A surface F atom (bonded to Ti, and to Mo of the adsorbate; level with the adsorbate-free surface's top heavy atom) beside reacted MoO2Cl2 (turned into Cl2FMoO2 (with F from the slab, on F and Ti)) on fluorinated anatase TiO2(101), with 5.2 terminal F and 5.2 bridging F per nm² (coverage 0.86 per nm²) was studied in r2SCAN+rVV10 (remark: other products may be lower), where its length of the F–Ti bond equals 1.85 angstrom and its interatomic distance of the F-Mo bond (substrate to adsorbate) equals 2.38 angstrom.